Task: estimate the r²SCAN+rVV10 result for C16H14Cl2N2 (space group P-1).
Answer: C 2p orbital occupancy per atom 2.7, mean energy of the filled carbon 2p states measured from the valence band edge -5.45 eV, H 1s orbital occupancy per atom 0.7, mean energy of the filled hydrogen 1s states measured from the valence band edge -5.99 eV, N 2p orbital occupancy per atom 3.4 and mean energy of the filled nitrogen 2p states measured from the valence band edge -4.25 eV

Task: estimate the r²SCAN result for orthorhombic Pd₃SnTe (space group Pmc2₁, No. 26).
Answer: Te 5s orbital occupancy per atom 1.8, normalized first moment of the occupied Te 5s projected density of states about E_F -12.09 eV, Te 5p orbital occupancy per atom 4.1 and normalized first moment of the occupied Te 5p projected density of states about E_F -4.03 eV

Q: What does r²SCAN give for hexagonal CaZnOSe (space group P6₃mc, No. 186)?
A: The Zn 3d orbital occupancy per atom is 9.9, the mean energy of the filled zinc 3d states measured from the valence band edge is -6.10 eV, the O 2p orbital occupancy per atom is 5.4, the mean energy of the filled oxygen 2p states measured from the valence band edge is -2.25 eV, the Se 4p orbital occupancy per atom is 5.3 and the mean energy of the filled selenium 4p states measured from the valence band edge is -2.33 eV.

Task: estimate the r²SCAN result for triclinic La₄FeAl (space group P1̄, No. 2).
Answer: La 5d orbital occupancy per atom 2.3, normalized first moment of the occupied La 5d projected density of states about E_F -1.29 eV, La 4f orbital occupancy per atom 0.1, normalized first moment of the occupied La 4f projected density of states about E_F -0.90 eV, Fe 3d orbital occupancy per atom 6.7 and normalized first moment of the occupied Fe 3d projected density of states about E_F -2.36 eV

Task: estimate the r²SCAN result for monoclinic Co₂RhTe₆ (space group C2/m, No. 12).
Answer: Te 5p orbital occupancy per atom 4.1 and normalized first moment of the occupied Te 5p projected density of states about E_F -3.86 eV

Q: What does r²SCAN give for trigonal SrAl₂SnSi (space group P3m1, No. 156)?
A: The Si 3p orbital occupancy per atom is 3.5 and the normalized first moment of the occupied Si 3p projected density of states about E_F is -2.89 eV.

Task: estimate the r²SCAN result for orthorhombic Sr₂Au₃Sn (space group Pmm2, No. 25).
Answer: Au 5d orbital occupancy per atom 9.8, normalized first moment of the occupied Au 5d projected density of states about E_F -4.48 eV, Sn 5s orbital occupancy per atom 1.7, normalized first moment of the occupied Sn 5s projected density of states about E_F -7.35 eV, Sn 5p orbital occupancy per atom 3.4 and normalized first moment of the occupied Sn 5p projected density of states about E_F -2.32 eV

Task: estimate the r²SCAN+U result for rhombohedral Tl₂MgCr₃F₁₂ (space group R3̄m, No. 166).
Answer: F 2p orbital occupancy per atom 5.7 and normalized first moment of the occupied F 2p projected density of states about E_F -6.91 eV

Q: What does r²SCAN give for Tl2U3O8(IO3)4 (space group P-1)?
A: The Tl 6s orbital occupancy per atom is 1.9, the mean energy of the filled thallium 6s states measured from the valence band edge is -2.07 eV, the Tl 6p orbital occupancy per atom is 0.4, the mean energy of the filled thallium 6p states measured from the valence band edge is -3.02 eV, the U 6d orbital occupancy per atom is 1.7 and the mean energy of the filled uranium 6d states measured from the valence band edge is -3.53 eV.

Task: estimate the r²SCAN+rVV10 result for monoclinic La₃IrBiO (space group P2₁/m, No. 11).
Answer: La 5d orbital occupancy per atom 1.8, normalized first moment of the occupied La 5d projected density of states about E_F -2.78 eV, La 4f orbital occupancy per atom 0.2, normalized first moment of the occupied La 4f projected density of states about E_F -2.45 eV, Ir 5d orbital occupancy per atom 8.1 and normalized first moment of the occupied Ir 5d projected density of states about E_F -2.51 eV

Task: estimate the r²SCAN result for monoclinic Cu₃Au₈Ga₂ (space group P2/m, No. 10).
Answer: Ga 4p orbital occupancy per atom 2.4 and normalized first moment of the occupied Ga 4p projected density of states about E_F -4.17 eV

Task: estimate the r²SCAN result for YSc2P3 (space group P-3m1).
Answer: Y 4d orbital occupancy per atom 2.0, Sc 3d orbital occupancy per atom 1.7, P 3p orbital occupancy per atom 4.1 and normalized first moment of the occupied P 3p projected density of states about E_F -2.43 eV

Q: What does r²SCAN+rVV10 give for RhPtBi4 (space group P21/c)?
A: The Bi 6p orbital occupancy per atom is 3.1 and the normalized first moment of the occupied Bi 6p projected density of states about E_F is -2.82 eV.

Task: estimate the r²SCAN+U result for NdMnO3 (space group Pnma).
Answer: Nd 5d orbital occupancy per atom 1.2, mean energy of the filled neodymium 5d states measured from the valence band edge -4.22 eV, Mn 3d orbital occupancy per atom 4.9, mean energy of the filled manganese 3d states measured from the valence band edge -4.24 eV, O 2p orbital occupancy per atom 5.0 and mean energy of the filled oxygen 2p states measured from the valence band edge -3.73 eV

Q: What does r²SCAN+rVV10 give for triclinic C₁₈H₁₀O₄ (space group P1̄, No. 2)?
A: The C 2p orbital occupancy per atom is 2.7, the mean energy of the filled carbon 2p states measured from the valence band edge is -5.62 eV, the H 1s orbital occupancy per atom is 0.7, the mean energy of the filled hydrogen 1s states measured from the valence band edge is -6.46 eV, the O 2p orbital occupancy per atom is 4.4 and the mean energy of the filled oxygen 2p states measured from the valence band edge is -4.96 eV.

Q: What does r²SCAN+rVV10 give for tetragonal Bi₂Cu₂ScO₄Te₂ (space group I4/mmm, No. 139)?
A: The Bi 6s orbital occupancy per atom is 1.7, the normalized first moment of the occupied Bi 6s projected density of states about E_F is -10.05 eV, the Bi 6p orbital occupancy per atom is 1.5, the normalized first moment of the occupied Bi 6p projected density of states about E_F is -5.17 eV, the Cu 3d orbital occupancy per atom is 9.8 and the normalized first moment of the occupied Cu 3d projected density of states about E_F is -2.99 eV.